Computed values

With PBEsol on HSE06 geometries, we obtain for W incorporated on the Hf sublattice (W_{Hf}) in ferroelectric orthorhombic HfO₂ (charge 0, spin 1, about C1 symmetry, nucleus: O with 1 W at 2.10 Å and 3 Hf at 2.15 to 2.25 Å, 2.1 Å from the atom with the most spin) (remark: the electron may be partly the host's own) a ¹⁷O hyperfine coupling (Axx + Ayy + Azz)/3 of 1.61 MHz, a uniaxial hyperfine constant b of the oxygen-17 nucleus (A∥ = a + 2b) of 1.93 MHz, a ¹⁷O CQ of 1.59 MHz and a site spin magnetisation (Voronoi-cell integration) of 0.068 electrons.

Calculations on Tc incorporated on the In sublattice (Tc_{In}) in bixbyite In₂O₃ (Ia-3) (charge +2, spin 1, on the In site with 6 O at a mean 2.19 Å, about C2 symmetry, nucleus: O with 1 Tc at 1.90 Å and 3 In at 2.33 to 2.37 Å, 1.9 Å from the atom with the most spin, mean of 2 alike) with PBEsol on HSE06 geometries yield a ¹⁷O hyperfine coupling (Axx + Ayy + Azz)/3 of -2.10 MHz, a uniaxial hyperfine constant b of the oxygen-17 nucleus (A∥ = a + 2b) of -5.23 MHz, a ¹⁷O CQ of -4.24 MHz and a site spin magnetisation (Voronoi-cell integration) of 0.079 electrons.

Calculations on S on O's site next to Zr on Si's site in alpha-quartz SiO2 (P3221) (charge -1, spin 1/2, about C1 symmetry, nucleus: O with 2 Si at 1.62 Å, 3.3 Å from the atom with the most spin) with r²SCAN on HSE06 geometries (remark: in a test radical the isotropic part was over 25% off the all-electron value) yield a ¹⁷O hyperfine coupling (Axx + Ayy + Azz)/3 of -13.2 MHz and a uniaxial hyperfine constant b of the oxygen-17 nucleus (A∥ = a + 2b) of -0.69 MHz.

With DD-PBE0 on HSE06 geometries, we obtain for Tc incorporated on the Zr sublattice (Tc_{Zr}) in baddeleyite (ZrO₂) (charge 0, spin 3/2, about C1 symmetry, nucleus: O with 1 Tc at 2.12 Å and 3 Zr at 2.16 to 2.29 Å, 2.12 Å from the atom with the most spin) a ¹⁷O hyperfine coupling (Axx + Ayy + Azz)/3 of -3.29 MHz, a uniaxial hyperfine constant b of the oxygen-17 nucleus (A∥ = a + 2b) of 1.88 MHz, a ¹⁷O CQ of -1.92 MHz and a site spin magnetisation (Voronoi-cell integration) of 0.061 electrons.

With DD-PBE0 on HSE06 geometries, we obtain for an Al–N defect pair (Al_{Zr}–N_{O}) in ordered Hf₀.₅Zr₀.₅O₂ (Pc) (polar orthorhombic phase, Hf and Zr in alternate (001) planes, charge +1, spin 1/2, on the O site with 1 Hf and 2 Zr at a mean 2.11 Å, about C1 symmetry, nucleus: O with 1 N at 1.41 Å, 1 Zr at 2.16 Å and 1 Hf at 2.26 Å, 1.41 Å from the atom with the most spin) a ¹⁷O hyperfine coupling (Axx + Ayy + Azz)/3 of -6.97 MHz, a uniaxial hyperfine constant b of the oxygen-17 nucleus (A∥ = a + 2b) of -19.1 MHz, a ¹⁷O CQ of -11.7 MHz and a site spin magnetisation (Voronoi-cell integration) of 0.099 electrons.

Calculations on Mg incorporated on the Ge sublattice (Mg_{Ge}) in α-quartz GeO₂ (charge +2, spin 2, about C1 symmetry, nucleus: O with 1 Ge at 1.80 Å, with the most spin) with r²SCAN on HSE06 geometries (remark: a lower, rearranged state exists; the ground state is unsure; in a test radical the isotropic part was over 25% off the all-electron value) yield a ¹⁷O hyperfine coupling (Axx + Ayy + Azz)/3 of -32.1 MHz and a uniaxial hyperfine constant b of the oxygen-17 nucleus (A∥ = a + 2b) of -31.7 MHz.

With r²SCAN on HSE06 geometries, we obtain for Be on Ga's site next to interstitial Li in β-Ga2O3 (C2/m) (charge +1, spin 1/2, on the Ga site with 4 O at a mean 1.84 Å, about Cs symmetry, nucleus: O with 1 Li at 1.97 Å and 2 Ga at 2.07 to 2.08 Å, with the most spin) (remark: in a test radical the isotropic part was over 25% off the all-electron value) a ¹⁷O hyperfine coupling (Axx + Ayy + Azz)/3 of -92.6 MHz and a uniaxial hyperfine constant b of the oxygen-17 nucleus (A∥ = a + 2b) of -115 MHz.

With r²SCAN on HSE06 geometries, we obtain for a Si–H defect pair (Si_{Y}–Hᵢ) in cubic Y₂O₃ (charge +1, spin 1/2, on the Y site with 6 O at a mean 2.28 Å, about C1 symmetry, nucleus: O with 3 Y at 2.20 Å, 2.9 Å from the atom with the most spin) (remark: this charge is never the stable one; in a test radical the isotropic part was over 25% off the all-electron value) a ¹⁷O hyperfine coupling (Axx + Ayy + Azz)/3 of -21.9 MHz and a uniaxial hyperfine constant b of the oxygen-17 nucleus (A∥ = a + 2b) of -4.85 MHz.

With r²SCAN on HSE06 geometries, we obtain for N on O's site next to P on Si's site in ZrSiO4 (I41/amd) (charge +1, spin 1/2, about Cs symmetry, nucleus: O with 1 P at 1.54 Å and 2 Zr at 2.24 to 2.37 Å, 2.65 Å from the atom with the most spin, mean of 2 alike) (remark: in a test radical the isotropic part was over 25% off the all-electron value) a ¹⁷O hyperfine coupling (Axx + Ayy + Azz)/3 of -4.22 MHz and a uniaxial hyperfine constant b of the oxygen-17 nucleus (A∥ = a + 2b) of -6.22 MHz.

Calculations on a N–vacancy defect pair (N_{O}–V_{O}) in periclase (MgO) (charge +2, spin 1/2, about C2 symmetry, nucleus: O with 6 Mg at 2.09 to 2.12 Å, 3.02 Å from the atom with the most spin, mean of 2 alike) with PBEsol on HSE06 geometries yield a ¹⁷O hyperfine coupling (Axx + Ayy + Azz)/3 of -2.09 MHz, a uniaxial hyperfine constant b of the oxygen-17 nucleus (A∥ = a + 2b) of -4.59 MHz, a ¹⁷O CQ of -0.38 MHz and a site spin magnetisation (Voronoi-cell integration) of 0.027 electrons.

Calculations on a Ca–H defect pair (Ca_{Al}–Hᵢ) in corundum (Al₂O₃) (charge +1, spin 1/2, about C1 symmetry, nucleus: O with 4 Al at 1.86 to 1.99 Å, 2.58 Å from the atom with the most spin) with DFT-HSE06 yield a ¹⁷O hyperfine coupling (Axx + Ayy + Azz)/3 of -3.94 MHz, a uniaxial hyperfine constant b of the oxygen-17 nucleus (A∥ = a + 2b) of -5.09 MHz, a ¹⁷O CQ of 2.17 MHz, a nuclear quadrupole coupling asymmetry η of 0.54, a site spin magnetisation (Voronoi-cell integration) of 0.027 electrons and an atomic s spin population ρs (PAW sphere) of 0.001 electrons.

With r²SCAN on HSE06 geometries, we obtain for a La–Ti defect pair (La_{Hf}–Ti_{Hf}) in HfSiO₄ (I4₁/amd) (charge +1, spin 1, about C1 symmetry, nucleus: O with 1 Si at 1.65 Å and 2 Hf at 2.15 to 2.30 Å, 2.23 Å from the atom with the most spin) (remark: in a test radical the isotropic part was over 25% off the all-electron value) a ¹⁷O hyperfine coupling (Axx + Ayy + Azz)/3 of -31.2 MHz and a uniaxial hyperfine constant b of the oxygen-17 nucleus (A∥ = a + 2b) of -25.1 MHz.

Calculations on a F–Mg defect pair (F_{O}–Mg_{Ti}) in rutile TiO₂ (P4₂/mnm) (charge 0, spin 1/2, about C1 symmetry, nucleus: O with 3 Ti at 1.92 to 2.05 Å, 2.77 Å from the atom with the most spin, mean of 2 alike) with DD-PBE0 on HSE06 geometries (remark: this charge is never the stable one) yield a ¹⁷O hyperfine coupling (Axx + Ayy + Azz)/3 of -2.88 MHz, a uniaxial hyperfine constant b of the oxygen-17 nucleus (A∥ = a + 2b) of -4.04 MHz, a ¹⁷O CQ of 1.48 MHz and a site spin magnetisation (Voronoi-cell integration) of 0.022 electrons.

With PBEsol on HSE06 geometries, we obtain for an O–O defect pair (Oᵢ–Oᵢ) in A-La₂O₃ (charge -1, spin 1/2, about C1 symmetry, nucleus: O with 4 La at 2.34 to 2.41 Å and 2 O at 2.41 to 2.56 Å, 2.41 Å from the atom with the most spin) (remark: this charge is never the stable one) a ¹⁷O hyperfine coupling (Axx + Ayy + Azz)/3 of -18.0 MHz, a uniaxial hyperfine constant b of the oxygen-17 nucleus (A∥ = a + 2b) of -25.8 MHz, a ¹⁷O CQ of -1.68 MHz and a site spin magnetisation (Voronoi-cell integration) of 0.164 electrons.